First-principles data

HSEsol gives KLaO6Ti2 (#38) a calculated lowest direct band-gap energy E_dir of 3.920 eV.
r²SCAN+D3(BJ) predicts that GaInO3 II has a calculated lowest direct band-gap energy E_dir of 2.410 eV. As measured, GaInO3 (β-Ga2O3 type, C2/m) has a band gap of 3.3 eV (approximate).
HSE06 hybrid DFT predicts that HfO5W (#26) has a calculated band gap of 3.56 eV.
DFT (PBE) predicts that rocksalt aluminum phosphide has a mean atomic volume of 16.3 Å3/atom.
DFT-LDA gives Ag3Cu3Sn2 (#6) an average DOS within approximately ±0.2 eV of the Fermi level of 0.233 states/eV per atom.
PBE+D3(BJ) gives ordered GaSe0.5S0.5 (#156) a mean atomic volume of 23.2 Å3/atom.
optB88-vdW predicts that CrIP (#187) has a calculated band gap of 0.00 eV.
PET-OMat-S (machine-learned potential) predicts that skutterudite NiSb3 (keeping the RhSb3 lattice) has a lowest zone-center optical phonon frequency (negative if imaginary) of 58.29 cm⁻¹.